Calculated properties

With MACE-MPA-0 (machine-learned potential), we obtain for ScSbO4 (space group P2_1/c, monoclinic) a formation energy of -2.5 eV/atom.
With hybrid DFT (HSE06), we obtain for Nb2W2Mo (space group Fmm2, orthorhombic) (remark: doubtful: it includes the strain energy of another functional's geometry) a formation energy of 0.0 eV/atom.
Calculations on MgHgBeS3 (space group P3m1, trigonal) with DFT-PBEsol yield a formation energy of -0.8 eV/atom.
Calculations on Rh2Sn (space group Pnma, orthorhombic) with DFT (r2SCAN) yield a formation energy of -0.4 eV/atom.
With OFR2, we obtain for GeSiC (space group I-4m2, tetragonal) (remark: doubtful: it includes the strain energy of another functional's geometry) a formation energy of 0.3 eV/atom.
Calculations on Na4In4AsP3 (space group P1, triclinic) with DFT-PBEsol yield a formation energy of -0.3 eV/atom.
Calculations on BaPbRu2O6 (space group P3m1) with DFT-PBEsol yield a formation energy of -1.5 eV/atom.
Calculations on Ra2MgF6 (space group I4/mmm, tetragonal) with SOGGA (remark: doubtful: it includes the strain energy of another functional's geometry) yield a formation energy of -3.7 eV/atom.
With OFR2, we obtain for Mg2AuZn3 (space group R-3m, rhombohedral) (remark: doubtful: it includes the strain energy of another functional's geometry) a formation energy of -0.3 eV/atom.
Calculations on Ag3AsS4 (space group I-42m) with optPBE-vdW (remark: doubtful: it includes the strain energy of another functional's geometry) yield a formation energy of -0.1 eV/atom.
Calculations on W6S8TeSe3 (space group Cm, monoclinic) with r²SCAN+D3(BJ) (remark: doubtful: it includes the strain energy of another functional's geometry) yield a formation energy of -0.8 eV/atom.
Calculations on RuZn2Si (space group P6_3/mmc, hexagonal) with DFT (LDA) (remark: doubtful: it includes the strain energy of another functional's geometry) yield a formation energy of -0.2 eV/atom.
Calculations on ordered Sn0.5Si0.5O2 (space group C222_1, orthorhombic) with DFT-PBEsol yield a formation energy of -2.1 eV/atom.
With PET-OMAD-S (machine-learned potential), we obtain for BaMg2Au4Zn (space group R-3m, rhombohedral) a formation energy of -0.5 eV/atom.
With DFT-PBEsol, we obtain for ZrTaNb2 (space group P4/mmm, tetragonal) a formation energy of 0.1 eV/atom.
Calculations on an ultrathin sheet of TiVSnS6 (space group R3, rhombohedral) (1-layer) with PET-OMat-S (machine-learned potential) (remark: doubtful: it includes the strain energy of another functional's geometry) yield a formation energy of -0.8 eV/atom.
Calculations on Sr2NiRu3Ge4 (space group C222, orthorhombic) with DFT-PBEsol (remark: doubtful: it relaxed to a cell whose proportions differ from the given one's by over 8%) yield a formation energy of -0.5 eV/atom.
With hybrid DFT (HSE06), we obtain for YScAuAg (space group P4mm, tetragonal) (remark: doubtful: it includes the strain energy of another functional's geometry) a formation energy of -0.6 eV/atom.
Calculations on V3PtRh4 (space group Amm2) with MACE-MPA-0 (machine-learned potential) yield a formation energy of -0.4 eV/atom.
Calculations on PbHg3Se4 (space group I-42m, tetragonal) with MACE-MPA-0 (machine-learned potential) yield a formation energy of -0.2 eV/atom.
Calculations on AuSb (space group Pnma, orthorhombic) with MS-PBEl (remark: doubtful: it includes the strain energy of another functional's geometry) yield a formation energy of -0.1 eV/atom.
With DFT (LDA), we obtain for an ultrathin sheet of ZrSeTe (space group P6_3mc, hexagonal) (1-layer) (remark: doubtful: it includes the strain energy of another functional's geometry) a formation energy of -1.1 eV/atom.
With hybrid DFT (HSE06), we obtain for ScRuPtSn (space group I-4m2) (remark: doubtful: it includes the strain energy of another functional's geometry) a formation energy of -0.9 eV/atom.
Calculations on ordered Hf2Sb0.5As0.5 (space group Cmcm, orthorhombic) with SG4 (remark: doubtful: it includes the strain energy of another functional's geometry) yield a formation energy of -0.6 eV/atom.
With DFT-PBEsol, we obtain for Sc3AuO6 (space group P-1) a formation energy of -2.8 eV/atom.
Calculations on Co2NiGa3 (space group P-3m1) with DFT-PBEsol yield a formation energy of -0.3 eV/atom.
With DFT-PBEsol, we obtain for HfSnGeSiO8 (space group Imm2, orthorhombic) a formation energy of -2.4 eV/atom.
Calculations on Zr3TiTe12 (space group Cm) with rVV10 yield a formation energy of -0.6 eV/atom.
With DFT-PBEsol, we obtain for Ba3Sr3Mg3ZnHg2N3 (space group Pmmm) a formation energy of -0.4 eV/atom.
Calculations on MgLa3Ce3Sn (space group P-4m2, tetragonal) with hybrid DFT (HSE06) (remark: doubtful: it includes the strain energy of another functional's geometry) yield a formation energy of -0.5 eV/atom.
Calculations on Hf3TiS5Se3 (space group Cm, monoclinic) with r²SCAN+D3(BJ) (remark: doubtful: it includes the strain energy of another functional's geometry) yield a formation energy of -1.7 eV/atom.
With TM, we obtain for La8SbPTe6 (space group C2/m, monoclinic) (remark: doubtful: it includes the strain energy of another functional's geometry) a formation energy of -1.6 eV/atom.